formula; space group; system; functional; result
hexagonal Fe3 Ge2; P-6m2, no. 187; -; GGA-PBEsol; "density of states within about 0.4 eV of the Fermi level 0.811 states/eV per atom; spin polarisation near the Fermi level -30.44 %; largest spin moment on one atom 2.021 μB"
Al; -; (110) film, about 10 Å thick, with Cu for the outermost Al; GGA-PBE; density of states within about 0.2 eV of the Fermi level 0.327 states/eV per atom